First-principles data

Au<sub>3</sub>Cd (Pm-3m, cubic) by TASK (remark: not checked against measurements) → ρ₀ × λ, isotropic constant electron mean free path 8.67 ×10⁻¹⁶ Ω m²
gas-phase dissociative electron attachment e⁻ + HfCp(NMe2)3 → Hf(NMe2)3⁻ + Cp by ωB97M-V//ωB97X-D3(BJ) (remark: not checked against measurements) → reaction threshold energy from thermochemistry at 0 K 4.35 eV
Si(100)-(2×1), with one Cl on each dimer atom, C atom (in C4H12HfO4; bonded to 3 H and O; one of 4 alike) of reacted Hf(OMe)4 (turned into C4H12Cl2HfO4 (with Cl2 from the slab, on Si)), coverage 0.85 per nm² by r2SCAN+rVV10 (remark: other products may be lower) → internuclear distance of the carbon-hydrogen bond 1.09 Å, internuclear distance of the carbon-oxygen bond 1.39 Å, height above the topmost non-hydrogen atom of the adsorbate-free surface 2.8 Å
Cu<sub>2</sub>O (Pn-3m, cubic), point defect In<sub>Cu</sub> by r2SCAN meta-GGA → Q<sub>Bader</sub>(In), q = +2 1.17 e, Q<sub>Bader</sub>(In), q = +1 0.92 e, Q<sub>Bader</sub>(In), q = 0 0.70 e
gas-phase ion-pair formation e⁻ + Mo(NtBu)2(OH) → Mo(NtBu)2⁺ + OH⁻ + e⁻ by B2GP-PLYP-D3(BJ)//ωB97X-D3(BJ) (remark: not checked against measurements; spin-contaminated) → reaction threshold energy from thermochemistry at 0 K 9.58 eV
gaseous Ru(CO)4(NMe3), name: tetracarbonyl(trimethylamine)ruthenium by binary-encounter-Bethe (BEB) theory on Hartree-Fock orbitals with an ωB97M-V threshold (remark: not checked against measurements; Hartree-Fock's electronic state may differ from DFT's) → 8 eV total electron ionisation (EI) cross-section 0.166 Å², 10 eV total electron ionisation (EI) cross-section 0.928 Å², 12 eV total electron ionisation (EI) cross-section 1.73 Å², 15 eV total electron ionisation (EI) cross-section 3.17 Å², 20 eV total electron ionisation (EI) cross-section 7.16 Å², 30 eV total electron ionisation (EI) cross-section 15.2 Å²
monoclinic HfO<sub>2</sub> (P2<sub>1</sub>/c, monoclinic), point defect P<sub>O</sub>, charge 0, spin 1/2, on the O site with 3 Hf at a mean 2.08 Å, about C1 symmetry, nucleus: O with 3 Hf at 2.06 to 2.15 Å, 3.12 Å from the atom with the most spin by HSE06 hybrid DFT (remark: this charge is never the stable one) → local p-channel spin population (PAW-sphere projection) 0.014 electrons
SiO<sub>2</sub>(101) (α-cristobalite, 4.9 single silanols/nm²), band of the symmetric C-H stretch of CH2 bonded to two C (one mode per cell) at the reacting site after the step O-H* + Ru(EtCp)(dmpd) → O-Ru(EtCp)* + Hdmpd (dmpd = 2,4-dimethylpentadienyl), 1.6 nm² per periodic cell by rev-vdW-DF2 (remark: not checked against measurements; the product may have lower forms) → IR intensity per cell from the dynamic dipole normal to the surface 21 km/mol
amorphous In-Ga oxide (In:Ga = 2:1), In atom (neighbours O at 2.09, 2.14, 2.18, 2.26 and 2.31 Å; nearest metal Ga at 3.18 Å; 2.24 Å from the defect) at an O vacancy (charge +1; the missing O was bonded to 2 In and 1 Ga; nearest metals Ga at 1.8 Å, In at 2.2 Å, In at 2.6 Å, In at 3.2 Å and In at 3.4 Å) by HSE06 on r2SCAN geometries (remark: not checked against measurements; a learned potential made the glass; it may ionize in a larger cell; this method's Ga and In couplings were 30 to 70% too small in two measured radicals; the isotropic part lacks core polarization; this form is never the stable one in HSE06) → isotropic part of the ¹¹⁵In hyperfine tensor 878 MHz, principal value of A(¹¹⁵In) with the smallest magnitude 847 MHz, second-strongest principal hyperfine coupling to the indium-115 nucleus 850 MHz, ¹¹⁵In hyperfine interaction along the principal axis of strongest coupling 937 MHz
β-Si<sub>3</sub>N<sub>4</sub>, C<sub>Si</sub>–C<sub>Si</sub> pair, charge -1, spin 1/2, about C1 symmetry, nucleus: Si with 4 N at 1.63 to 1.80 Å, 2.98 Å from the atom with the most spin by HSE06 hybrid DFT (remark: this charge is never the stable one) → atomic spin population (Voronoi partitioning) 0.013 electrons, s contribution to the site's PAW-sphere spin magnetisation 0.005 electrons, local p-channel spin population (PAW-sphere projection) 0.006 electrons, d-orbital spin population in the atom's PAW sphere 0.002 electrons
SiO<sub>2</sub>:N on Si(110), Si dangling bond (backed by three Si, a centre of the Pb family) near the interface, E<sub>F</sub> at VBM(Si), relative to H<sub>2</sub> molecules, site 0.8 Å into Si from interface 1 by HSE06 hybrid DFT (remark: one site in one model; not checked against measurements) → formation energy starting from the H-saturated site, charge state q = +1 1.05 eV, formation energy starting from the H-saturated site, charge state q = 0 1.15 eV, formation energy starting from the H-saturated site, charge state q = -1 2.12 eV
O-site vacancy in amorphous quaternary In–Ga–Zn–O, In:Ga:Zn = 1:1:4, structure 6, 156 atoms per cell, E<sub>F</sub> = E<sub>C</sub>, μ = ½E(O<sub>2</sub>) by HSE06 hybrid DFT (remark: a learned potential made the glass; not checked against measurements) → formation energy of the most favorable site in the +2 charge state 2.13 eV, formation energy of the most favorable site in the 0 charge state 2.77 eV
gas-phase reaction Fe(CO)4(N2) → Fe(CO)3(N2) + CO by a collision-limit estimate on CCSD(T)//PBE0-D3(BJ) (remark: not checked against measurements; a ground state's spin is unsure; the program warned about an electronic state; a large T1 diagnostic) → log10 of an upper bound on the high-pressure rate constant in s⁻¹ at 200 °C 3.9, log10 of an upper bound on the high-pressure rate constant in s⁻¹ at 300 °C 6.6, log10 of an upper bound on the high-pressure rate constant in s⁻¹ at 400 °C 8.6
4H-SiC, point defect I<sub>C</sub>, 4H, hexagonal carbon site, +3 charge state, defect density 1e20 cm⁻³, electron-phonon scattering neglected, isotropic average by HSE06 (partly with r2SCAN force constants) + T-matrix and Boltzmann transport (remark: the same calculation in r2SCAN missed its lab check on dopants that give free carriers; the defect's scattering is probably a little low; from a small supercell, whose images affect the defect strongly) → κ<sub>ph</sub> at room temperature for a 20 nm phonon-boundary scattering length 23.8 W m-1 K-1, κ<sub>ph</sub> at room temperature for a 100 nm phonon-boundary scattering length 47.4 W m-1 K-1, κ<sub>ph</sub> at room temperature for a 1000 nm phonon-boundary scattering length 73.5 W m-1 K-1
Ru at the Σ17 (530)/[001] STGB of body-centered cubic Mo, one Mo atom replaced by solute per 0.87 nm² of GB, 3.0 Å from the boundary plane by r2SCAN meta-GGA (remark: this method missed its lab check) → impurity segregation energy with respect to the substitutional position in bulk Mo (negative = attractive) -0.37 eV
gas-phase reaction Hf(NMe2)3(OiPr) → Hf(NMe2)3 + OiPr by a collision-limit estimate on ωB97M-V//PBE0-D3(BJ) (remark: not checked against measurements) → log10 of an upper bound on the high-pressure rate constant in s⁻¹ at 200 °C -37.9, log10 of an upper bound on the high-pressure rate constant in s⁻¹ at 300 °C -27.9, log10 of an upper bound on the high-pressure rate constant in s⁻¹ at 400 °C -20.8